[r²SCAN+rVV10] MFM capacitor at V = 0 (film: Pca21 ZrO₂ (111), both electrodes: Ru (0001)), 6 cation planes thick, hcp Ru strained to fit the film, abrupt single-domain model, polarization counted from cubic fluorite, polarized from bottom to top, with one O vacancy just under cation plane 6 from the bottom (by its place in the cubic fluorite), on a site that is fourfold in the bulk, one per 46 Å², neutral cell, planes counted from the interface that the polarization points away from (remark: not checked against measurements): energy shift of the bands in cation layer 1 upon defect formation (E_F set to zero) = -0.07 eV, energy shift of the bands in cation layer 2 upon defect formation (E_F set to zero) = -0.20 eV, energy shift of the bands in cation layer 3 upon defect formation (E_F set to zero) = -0.33 eV, energy shift of the bands in cation layer 4 upon defect formation (E_F set to zero) = -0.45 eV, energy shift of the bands in cation layer 5 upon defect formation (E_F set to zero) = -0.54 eV, energy shift of the bands in cation layer 6 upon defect formation (E_F set to zero) = -0.16 eV
[r²SCAN+rVV10] ferroelectric o-phase (Pca21) Hf₀.₅Zr₀.₅O₂ (001) layer between two grounded Ti-terminated TiN (111) contacts, 8 cation planes thick, ordered alloy, rock-salt TiN strained to fit the film, abrupt single-domain model, polarization counted from cubic fluorite, polarized from bottom to top, with one O moved from the film's outermost layer into the electrode at the top interface, one per 79 Å², neutral cell, planes counted from the interface that the polarization points away from (remark: not checked against measurements; an electrode reconstructed; the defect may be spread over several sites; the film became distorted at an interface): energy shift of the bands in cation layer 1 upon defect formation (E_F set to zero) = 0.01 eV, energy shift of the bands in cation layer 2 upon defect formation (E_F set to zero) = 0.04 eV, energy shift of the bands in cation layer 3 upon defect formation (E_F set to zero) = 0.09 eV, energy shift of the bands in cation layer 4 upon defect formation (E_F set to zero) = 0.13 eV, energy shift of the bands in cation layer 5 upon defect formation (E_F set to zero) = 0.17 eV, energy shift of the bands in cation layer 6 upon defect formation (E_F set to zero) = 0.20 eV